Within mBEEF, VNbO4 (Pmma, No. 51) is found to have a largest atomic spin magnetic moment of 1.778 Bohr magnetons.